DFT results

At the rev-vdW-DF2 level, the dissociation step Mo(NH3)I(ad) → MoI(ad) + NH3(ad) on β-Mo2N(001) with mixed Mo/N termination shows a Mo-N bond length in the transition state (breaking bond) of 2.57 Å, a magnitude of the imaginary frequency at the transition state in the rigid-slab approximation of 179 cm-1, a net adsorbate charge at the transition state from Bader analysis of -0.17 e and a zero-point energy contribution to the forward activation barrier of -0.06 eV.